Formula  Space group  Case  Method  Remark  γ_surf [J m-2]
antifluorite dimagnesium germanide  -  (111)-oriented surface, 11.1 Å thick film  PW91  doubtful: it includes the strain energy of another functional's geometry  0.6
As1 Ga3 Sb2  I-4m2  (100)-oriented surface, 8.5 Å thick film  DFT (PBEsol)  -  0.6